Calculated properties

Ge(111), with one H on each top Ge atom, etch step (*Ge)GeH2(OH) → *GeH + GeH(OH)(g) (GeH(OH) leaving), 1.25 nm² cell by HSE06-D3(BJ)//r2SCAN+rVV10 (remark: r2SCAN+rVV10 missed its lab check on desorption) -> ΔEr (final state: separated products) 1.75 eV
bare TiN(100) surface, ordered monolayer of the thiol C7H8S (R-SH → RS* + ½ H2, R = benzyl), 4.48 molecules per nm², 2 per cell by BEEF-vdW on rev-vdW-DF2 geometries (remark: this kind of calculation missed its lab check; such changes were mostly too negative) -> work function difference (coated minus uncoated) 1.32 eV
amorphous Ga-Zn oxide (Ga:Zn = 5:1), Zn atom (bonded to 4 O; 3.65 Å from the defect) at interstitial H (charge +1; as a hydroxyl; nearest metals Ga at 2.5 Å, Ga at 2.6 Å, Ga at 3.1 Å, Ga at 3.4 Å and Ga at 3.5 Å) by LAK on r2SCAN geometries (remark: such values missed their lab check; a learned potential made the glass) -> zinc-67 quadrupolar coupling C_Q 31.4 MHz
slab model of the monoclinic ZrO2 (-111) surface (P21/c, free-standing, 6 cation layers), with 2 H2O taken up on each face, doped with 1 Ti for Zr per 44 Å² cell, dopants in the outermost cation layer by PBEsol on r2SCAN+rVV10 geometries (remark: the same calculation in r2SCAN+rVV10 missed its lab check) -> energy of Ti segregation from the film's central layers (negative if exothermic) -0.133 eV per Ti
gas-phase conversion of Hf(OH)2F2 to Hf(OH)3F via protonolysis by H2O with release of HF by collision-limit rate theory on CCSD(T)//ωB97X-D3(BJ) (remark: the same calculation in ωB97M-V missed its lab check on rates; no saddle was found, and the real rate may be far lower) -> base-10 logarithm of an upper limit to the limiting high-pressure rate constant k∞ in cm³ molecule⁻¹ s⁻¹ at 100 °C -15.8, base-10 logarithm of an upper limit to the limiting high-pressure rate constant k∞ in cm³ molecule⁻¹ s⁻¹ at 200 °C -14.3, base-10 logarithm of an upper limit to the limiting high-pressure rate constant k∞ in cm³ molecule⁻¹ s⁻¹ at 300 °C -13.3, base-10 logarithm of an upper limit to the limiting high-pressure rate constant k∞ in cm³ molecule⁻¹ s⁻¹ at 400 °C -12.6
LaF3 (0001), ligand transfer F* + SiF2Cl2 → Cl* + SiF3Cl, which hands Cl to a top La atom (originally bonded to 9 F), 1.33 nm² cell by rev-vdW-DF2//r2SCAN+rVV10 (remark: r2SCAN+rVV10 missed its lab check on barriers; a higher saddle may lie on the way; a more strongly bound state lies off this path; other bonds change too) -> effective activation energy Ea,eff (largest uphill climb from any state to a later one, desorption included) 0.40 eV
the reaction SiCl2N(CH3)2* → SiClN(CH3)2* + Cl* on Sc/Si-terminated ScSi(010) (axes c < a < b) by harmonic transition-state theory on optB88-vdW//rev-vdW-DF2 (remark: the same calculation in rev-vdW-DF2 missed its lab check on barriers; the saddle has no imaginary mode on a rigid slab) -> log10 of the forward rate constant in s⁻¹ at 200 °C 12.4, log10 of the forward rate constant in s⁻¹ at 300 °C 12.4, log10 of the forward rate constant in s⁻¹ at 400 °C 12.4, log10 kb (s⁻¹ per site, unit coverages) at 300 °C 7.6
zinc-blende GaP (space group F-43m), Y on Ga's site, in its lowest form at each charge by DD-r2SCAN (remark: not checked against measurements) -> elastic dipole P at charge 0, with Pij = P δij (positive for expansion of the host) 11.2 eV
amorphous indium-gallium oxide (1:5 In:Ga), O atom (of a hydroxyl; neighbours Ga at 1.86 Å (which has 4 O), In at 2.11 Å (6 O); H at 1.001 Å; 1.0 Å from the defect) at interstitial H (charge -1; as a hydroxyl; nearest metals Ga at 2.2 Å, Ga at 2.3 Å, In at 2.7 Å, Ga at 3.3 Å and Ga at 3.6 Å) by r²SCAN (remark: such values missed their lab check; a learned potential made the glass; the structure isn't a minimum in HSE06; it may ionize in a larger cell; metals trap two of the electrons, and in HSE06 such forms are almost never as stable as charge +1; the sign means little, as η is near 1) -> ¹⁷O quadrupolar coupling constant C_Q 5.40 MHz, electric field gradient asymmetry parameter 0.97
isolated Sn adatom on the bare MgO(100) surface by rev-vdW-DF2 (remark: the same calculation in r2SCAN+rVV10 missed its lab check on barriers; assumes that the spin changes freely along the path) -> minimum activation energy for surface diffusion by hopping 0.579 eV
amorphous InGaZnO_x (In/Ga/Zn molar ratio 4/1/1), O atom (bonded to 2 In and 1 Ga at 1.84 to 2.17 Å) (the lower in coupling of 2 such), defect-free, quenched sample 6 by r²SCAN (remark: such values missed their lab check; a learned potential made the glass) -> ¹⁷O quadrupolar coupling constant C_Q 4.84 MHz, electric field gradient asymmetry parameter 0.64
monoclinic hafnium(IV) oxide, interstitial Ag atom (Ag_{i}), charge +2, spin 1/2, about Ci symmetry, nucleus: O with 1 Ag at 2.07 Å and 3 Hf at 2.17 to 2.20 Å, 2.07 Å from the atom with the most spin, mean of 2 alike by r2SCAN on HSE06 geometries -> ¹⁷O quadrupolar coupling constant CQ -4.20 MHz, net unpaired spin inside the atomic Voronoi polyhedron 0.147 electrons
cubic ScAl (space group #221), freestanding nanowire (growth direction [111], diameter 1 nm), 24 atoms per repeat, as Al12Sc12, 300 K, current along the wire by PBEsol on rescaled r2SCAN geometries (remark: not checked against measurements; partly reconstructed from the ideal cut) -> ballistic conductance at -0.2 eV relative to the Fermi level 1.69 G₀, ballistic conductance at -0.1 eV relative to the Fermi level 1.75 G₀, ballistic conductance at +0.1 eV relative to the Fermi level 1.55 G₀, ballistic conductance at +0.2 eV relative to the Fermi level 1.39 G₀
rutile GeO2 (space group P42/mnm), Tc on Ge's site, charge -1, spin 1, about D2h symmetry, nucleus: Ge with 6 O at 1.85 to 1.93 Å, 3.42 Å from the atom with the most spin, mean of 4 alike by DD-PBE0 on HSE06 geometries (remark: rough, as it's sensitive to the k-mesh; the isotropic part lacks core polarization) -> isotropic component of the germanium-73 hyperfine tensor 2.41 MHz, anisotropic ⁷³Ge hyperfine coupling constant b (A∥ = a + 2b) -0.05 MHz
bare InAs(110) surface, reaction SiH3(NiPr2) → SiH3* + NiPr2* (dissociative adsorption), 1.57 nm² cell by rev-vdW-DF2//r2SCAN+rVV10 (remark: r2SCAN+rVV10 missed its lab check on barriers; a lower path may exist) -> surface reaction barrier from the adsorbed reactant, E_act 1.38 eV, TS energy vs. separated reactants 0.76 eV, reverse activation energy 0.66 eV, overall kinetic barrier (largest cumulative energy climb between any state and a later one) 1.38 eV
Al(CH3)2 adsorbate on the NiAl(110) slab with mixed Al–Ni termination and a pre-existing adlayer of 7.5 CH3 units per nm², 0.94 nm² cell by rev-vdW-DF2 (remark: this method missed its lab check on clean surfaces; the layer rearranges into a higher form than its reference, and a lower one may exist; an adsorbed state may be short-lived; the layer has a lower arrangement that the search missed) -> formation energy w.r.t. Al(s) + CH4(g) + H2(g) 1.03 eV, ΔΔE_ads vs. clean surface (positive = weaker binding) 0.82 eV